| crystal | symmetry | case | method | calculated E_gap [eV] |
|---|---|---|---|---|
| orthorhombic NbTi2HfN4 | Pmm2 | external pressure of 6 GPa | DFT-PBE | 0.0 |